First-principles data

formula, functional, W_sep [J m-2], shortest interatomic distance across the interface [Å], work function difference (PdCu3 minus ScPt) [eV]
ScPt (110) (Pm-3m) covered by PdCu3 (110) (Pm-3m), r2SCAN+rVV10, 3.18, 2.53, 0.80